Simulation summary

- scheelite-type CaSeO4: r2SCAN meta-GGA nearest-neighbour Se–O distance 1.65 Å, nearest-neighbour Ca–O distance 2.44 Å
- Sm4Na5Si4O16F (space group No. 82): r2SCAN meta-GGA nearest-neighbour Si–O distance 1.62 Å, nearest-neighbour Sm–O distance 2.32 Å, nearest-neighbour Na–O distance 2.40 Å, nearest-neighbour Sm–F distance 2.56 Å
- MnBO3 (space group No. 15): r2SCAN+U nearest-neighbour B–O distance 1.37 Å, nearest-neighbour Mn–O distance 1.92 Å
- In2Te2S (space group No. 44): r2SCAN+rVV10 nearest-neighbour In–S distance 2.42 Å, nearest-neighbour In–Te distance 2.81 Å
- V2S3 (space group No. 2): r2SCAN meta-GGA nearest-neighbour V–S distance 2.35 Å
- Ag2SiP2 (space group No. 122): r2SCAN meta-GGA nearest-neighbour Si–P distance 2.25 Å, nearest-neighbour Ag–P distance 2.51 Å
- MoW2Te2Se4 (space group No. 187): r2SCAN+rVV10 nearest-neighbour W–Se distance 2.55 Å, nearest-neighbour Mo–Te distance 2.69 Å
- La2Hf2O7 (space group P21): r2SCAN meta-GGA nearest-neighbour Hf–O distance 1.97 Å, nearest-neighbour La–O distance 2.36 Å
- Li4UO5 (space group I4/m): r2SCAN meta-GGA nearest-neighbour Li–O distance 2.02 Å, nearest-neighbour U–O distance 2.02 Å
- RhFeSr2O6 (space group No. 148): r2SCAN+U nearest-neighbour Rh–O distance 1.95 Å, nearest-neighbour Fe–O distance 1.99 Å, nearest-neighbour Sr–O distance 2.59 Å
- Zr2Na5F13 (space group No. 12): r2SCAN meta-GGA nearest-neighbour Zr–F distance 2.05 Å, nearest-neighbour Na–F distance 2.28 Å
- Mn2As (space group Pm): r2SCAN meta-GGA nearest-neighbour Mn–As distance 2.43 Å
- β-ThCl4: r2SCAN+rVV10 nearest-neighbour Th–Cl distance 2.72 Å
- NaKS2O7 (space group No. 2): r2SCAN meta-GGA nearest-neighbour S–O distance 1.44 Å, nearest-neighbour Na–O distance 2.28 Å, nearest-neighbour K–O distance 2.68 Å
- Ca2RhNbO6 (space group P21/c): r2SCAN meta-GGA nearest-neighbour Nb–O distance 1.98 Å, nearest-neighbour Rh–O distance 2.03 Å, nearest-neighbour Ca–O distance 2.33 Å
- NaBa4Bi3O12 (space group Im-3m): r2SCAN meta-GGA nearest-neighbour Bi–O distance 2.00 Å, nearest-neighbour Na–O distance 2.28 Å, nearest-neighbour Ba–O distance 3.03 Å
- NdN (space group No. 225): r2SCAN meta-GGA nearest-neighbour Nd–N distance 2.58 Å
- RbNbTe2 (space group P-6m2): r2SCAN+rVV10 nearest-neighbour Nb–Te distance 2.83 Å, nearest-neighbour Rb–Te distance 3.55 Å
- Zr3Ba2O8 (space group No. 12): r2SCAN meta-GGA nearest-neighbour Zr–O distance 2.06 Å, nearest-neighbour Ba–O distance 2.59 Å
- Sc7V9O24 (space group P1): r2SCAN+U nearest-neighbour V–O distance 1.96 Å, nearest-neighbour Sc–O distance 2.04 Å
- sidorenkite (Na3MnCO7P): r2SCAN+U nearest-neighbour C–O distance 1.28 Å, nearest-neighbour P–O distance 1.54 Å, nearest-neighbour Mn–O distance 2.09 Å, nearest-neighbour Na–O distance 2.31 Å
- YbHCl (space group No. 129): r2SCAN meta-GGA nearest-neighbour Yb–H distance 2.29 Å, nearest-neighbour Yb–Cl distance 2.87 Å
- Sr3NaSbO6 (space group No. 167): r2SCAN meta-GGA nearest-neighbour Sb–O distance 2.01 Å, nearest-neighbour Na–O distance 2.39 Å, nearest-neighbour Sr–O distance 2.52 Å
- Ir2CaBa3O9 (space group No. 164): r2SCAN meta-GGA nearest-neighbour Ir–O distance 1.92 Å, nearest-neighbour Ca–O distance 2.24 Å, nearest-neighbour Ba–O distance 2.88 Å
- Ti6Rb2O13 (space group No. 12): r2SCAN meta-GGA nearest-neighbour Ti–O distance 1.76 Å, nearest-neighbour Rb–O distance 2.76 Å
- Ti3ZrBa4O12 (space group No. 107): r2SCAN meta-GGA nearest-neighbour Ti–O distance 1.82 Å, nearest-neighbour Zr–O distance 2.08 Å, nearest-neighbour Ba–O distance 2.83 Å
- AlGaBaTe4 (space group No. 125): r2SCAN+rVV10 nearest-neighbour Al–Te distance 2.63 Å, nearest-neighbour Ga–Te distance 2.65 Å, nearest-neighbour Ba–Te distance 3.59 Å
- Gd3Se4O12F (space group No. 186): r2SCAN meta-GGA nearest-neighbour Se–O distance 1.69 Å, nearest-neighbour Gd–F distance 2.36 Å
- Sn2AgAs3 (space group No. 9): r2SCAN+rVV10 nearest-neighbour Ag–As distance 2.53 Å, nearest-neighbour Sn–As distance 2.58 Å
- La4N2Te2S (space group No. 12): r2SCAN+rVV10 nearest-neighbour La–N distance 2.21 Å, nearest-neighbour La–S distance 2.94 Å, nearest-neighbour La–Te distance 3.39 Å
- NiPbF6 (space group No. 148): r2SCAN+U nearest-neighbour Ni–F distance 1.99 Å, nearest-neighbour Pb–F distance 2.08 Å
- TmSeO3F (space group No. 14): r2SCAN meta-GGA nearest-neighbour Se–O distance 1.68 Å, nearest-neighbour Tm–F distance 2.15 Å